First-principles data

Compound, Space group, Case, Method, Remark, Result, observed
(0 1 0) ordered In0.25Al0.75P0.5As0.5 surface, Cm, 4.0 Å thick film, N12-SX, -, computed bandgap 2.75 eV, -
TaCuZn2, -, "slab model of the (110) surface, ~8 Å thick, outermost Cu replaced by Au", DFT (PBEsol), -, workfunction 4.55 eV, -
(0 0 1) MnNi2 surface, I41/amd, 5.4 Å thick film, PBEsol+DMFT, -, max. long-lived d moment (PM state) 3.780 Bohr magnetons; max. d-shell μ_inst 3.885 Bohr magnetons, -
ordered Cs0.75Rb0.25F2, Immm, -, HISS+SOC, -, average volume per atom 20.6 A^3/atom, -
Y2IrIn, P4/mmm, "Zn substituting for In, 1 in 8", hybrid DFT (HSE06), doubtful: it includes the strain energy of another functional's geometry, substitutional energy 0.54 eV, -
RbScTe2, P63/mmc, "(11-20) surface, 4.3 Å film", HISS+SOC, -, "computed direct gap E_g,dir 2.920 eV", -
Sr6N2OF3, C2/m, -, hybrid DFT (HSE06), -, density of states within about 0.4 eV of the Fermi energy 0.224 states/eV per atom, -
CaYAgS3, P21/m, "(100) surface, 7.3 Å film", DFT (PBEsol), -, computed bandgap 1.06 eV, -
barium metatantalate (BaTa2O6), P-31m, "(10-11) slab, 10.7 Å thick film", GAM, -, computed bandgap 4.30 eV, bulk BaTa2O6 (orthorhombic): band gap = 4.1 eV
Cr4AlTe8, F-43m, -, HISS, -, computed bandgap 0.00 eV, -
Cr3GaC, Cmcm, -, DFT (PBEsol), -, lowest zone-center optical phonon frequency (negative if imaginary) 138.9 cm⁻¹, -
Ga7AlP6As2, Cmm2, "Te substituting for As, 1 in 4", DFT (LDA), doubtful: it includes the strain energy of another functional's geometry, substitutional energy 1.29 eV, -
BaPbFeNbO6, F-43m, -, PBEsol+SOC, -, net magnetization 0.49 μ_B/atom, -
LaRhSn, P-62m, "(10-10) surface, 19.3 Å film", r2SCAN+SOC, -, workfunction 2.65 eV, -
YPd2Si, P63/mmc, -, r2SCAN+D3(BJ)-ATM, -, enthalpy of formation -0.92 eV per atom, -
Y4ScAg5, P4/mmm, -, HSEsol, -, computed bandgap 0.00 eV, -
VW8Mo4, R-3m, -, PET-OMat-S (machine-learned potential), without LO-TO splitting, highest optical phonon frequency at Γ 275 cm⁻¹, -
(11-20) ordered MgS0.5Te0.5 surface, R3m, 6.4 Å thick film, hybrid DFT (HSE06), -, "computed direct gap E_g,dir 3.256 eV", -
CoNi3Ge4, Pm, "neutral Ni vacancy (site 1 of 3), 32-atom cell, from the pure elements", DFT (PBEsol), -, E_form 1.28 eV, -
Pd3Te4, C2/m, "neutral vacant tellurium site (4-fold site), Pd-rich limit, 28-atom supercell", DFT (PBEsol), -, E_form 0.71 eV, -
VPd, -, "slab model of the (001) surface, ~12 Å thick", DFT (LDA), -, workfunction 5.15 eV, -
Co4Si5, P21/m, "Ru substituting for Co (site 1 of 4), 1 in 16", DFT (PBEsol), -, substitutional energy 0.51 eV, -
V3Ru2Fe2, -, "slab model of the (0001) surface, about 12 Å thick, orientation given in the ordered crystal's axes, with cobalt in place of the outermost iron", DFT (PBEsol), -, net magnetization 0.14 μ_B/atom, -
V7SiAl4C4, C2/m, two dopants in close proximity, DFT (r2SCAN), -, density of states within about 0.4 eV of the Fermi energy 0.508 states/eV per atom; pairwise interaction energy ΔE_int (positive = repulsive) -0.067 eV, -